First-principles data

Task: estimate the DFT-r2SCAN result for L21 AgAuZn2(100) (top layer half a layer of Zn, then AgAu).
Answer: surface energy γ 1.00 J m-2

Q: What does DFT-r2SCAN give for the Pt–Sb exchange defect in NiAs-type PtSb (charge: 0)?
A: The formation energy of a close antisite pair is 3.25 eV.

Task: estimate the DFT-r2SCAN result for PPt5Zn(100) in P4/mmm, No. 123 (top layer Pt2Zn, then Pt3P and, on the other side, top layer Pt3P, then Pt2Zn).
Answer: mean E_surf 1.91 J m-2 and mean tensile surface stress τ (in-plane average) 2.4 N/m

Task: estimate the PBE0 result for Ge on La's site next to Zr on La's site in hexagonal La2O3 in P-3m1.
Answer: binding energy Eb (Ge_La⁺ + Zr_La⁺ ⇌ (Ge_La–Zr_La)²⁺, positive = bound) 0.30 eV and binding energy Eb (Ge_La³⁻ + Zr_La⁺ ⇌ (Ge_La–Zr_La)²⁻, positive = bound) 0.82 eV

Q: What does DFT-HSE06 give for Fe on Ga's site next to Mg on Ga's site in wurtzite GaN in P63mc?
A: The binding energy Eb (Fe_Ga⁰ + Mg_Ga⁰ ⇌ (Fe_Ga–Mg_Ga)⁰, positive = bound) is 0.47 eV and the binding energy Eb (Fe_Ga⁰ + Mg_Ga⁻ ⇌ (Fe_Ga–Mg_Ga)⁻, positive = bound) is 0.04 eV.

Task: estimate the DFT-r2SCAN result for BaS3V(010) in Cc, No. 9 (top layer S, then Ba, from the bulk band edges).
Answer: ionization potential 3.97 eV

Q: What does DFT-HSE06 give for Zn on Ga's site next to a vacancy of Ga in InGaZnO4 in P2/m (an ordered alloy) (remark: the host may rearrange around Zn_Ga–v_Ga(+2); Zn_Ga–v_Ga(+2) has rearranged away from the named sites; shallow levels aren't counted)?
A: The highest charge state in which the defect is stable is 2 e.

Q: What does DD-RSH-CAM give for a N substitutional on Te (N_Te) in ClGaTe in Pnnm, No. 58 (remark: further charges may be stable)?
A: The trap level Et − Ev (0/−) is 1.06 eV and the trap depth Ec − Et (0/−) is 2.54 eV.

Q: What does DFT-HSE06 give for an Al antisite on the Cu site (Al_Cu) in Al3As2CuSe2 in P-4m2, No. 115 (remark: further charges may be stable)?
A: The trap level Et − Ev (2+/0) is 1.53 eV and the trap depth Ec − Et (2+/0) is 0.50 eV.

Q: What does DFT-HSE06 give for P on Si's site next to a vacancy of Hf in HfSiO4 in I41/amd (remark: P_Si–v_Hf can rearrange into a lower defect)?
A: The total magnetic moment in charge state -1 is 0 μB and the total magnetic moment in charge state -3 is 0 μB.

Task: estimate the r2SCAN+rVV10 with HSE06 band edges result for N on Se's site in AgCuCdGeSe4 in I-4 (in the growth that favours it most).
Answer: defect formation energy at the valence band maximum (q = 0) 3.11 eV and defect formation energy at the valence band maximum (q = -1) 3.16 eV

Q: What does r2SCAN with HSE06 band edges give for a Sn substitutional on In (Sn_In) in ordered In0.125Al0.875N in Cm, No. 8 (remark: further charges may be stable)?
A: The number of unpaired electrons (q = +1) is 0.00 and the number of unpaired electrons (q = 0) is 1.